Simulation summary

compound; space group; system; measured; functional; phonon thermal conductivity along the c axis at room temperature from r2SCAN Boltzmann transport calculations [W m⁻¹ K⁻¹]
lithium tungsten oxide-IV; C2/c; temperature: 300; -; r2SCAN meta-GGA; 3.61
delafossite AgRhO₂; -; temperature: 300; -; r2SCAN meta-GGA; 39.20
TmOBr; R-3m; temperature: 300; -; r2SCAN+rVV10; 1.63
KPtSbO₄; Pnma; temperature: 300; -; r2SCAN meta-GGA; 4.99
cubic BAs; F-43m; temperature: 300; thermal conductivity 1000 W/(m K) (zincblende, single crystal, grown by chemical vapor transport); r2SCAN meta-GGA; 1409.03
Rb₂YbBeI₆; Cmc2₁; temperature: 300; -; r2SCAN meta-GGA; 0.25
Li4ZnWN4; Pmmn; temperature: 300; -; r2SCAN meta-GGA; 7.29
YbTh(PO4)2; Pc; temperature: 300; -; r2SCAN meta-GGA; 2.61
NaCaVO₄; Cmcm; temperature: 300; -; r2SCAN meta-GGA; 3.59
Li2Zn2Mo3N6; P3m1; temperature: 300; -; r2SCAN meta-GGA; 1.10
Sm₃Ga₅TiO₁₄; P3; temperature: 300; -; r2SCAN meta-GGA; 2.28
3C-SiC; F-43m; temperature: 300; thermal conductivity 490 W/(m K) (β (3C), single crystal, 300 K); r2SCAN meta-GGA; 491.71
chalcopyrite BeSiAs₂; -; temperature: 300; -; r2SCAN meta-GGA; 125.09
zinc-blende GaN; F-43m; temperature: 300; GaN (P63mc): thermal conductivity 200 W/(m K) (along c); r2SCAN meta-GGA; 223.96
MgGa₂As₂S₄; P-3m1; temperature: 300; -; r2SCAN+rVV10; 0.76
Li₂ZnMo₂N₄; P6₃mc; temperature: 300; -; r2SCAN meta-GGA; 1.70
Cu2AlRhO4; P2/m; temperature: 300; -; r2SCAN meta-GGA; 53.23
NaTa(BO3)2; R-3c; temperature: 300; -; r2SCAN meta-GGA; 2.21
spinel Y2CdS4; Fd-3m; temperature: 300; -; r2SCAN meta-GGA; 6.03
Li4MgWN4; Pmmn; temperature: 300; -; r2SCAN meta-GGA; 7.91